DFT results

r2SCAN run on Mg3Nb2Se8 [No. 12] finished: E_form = -1.00 eV per atom
r2SCAN run on Rh7Au2 [No. 162] finished: E_form = 0.14 eV per atom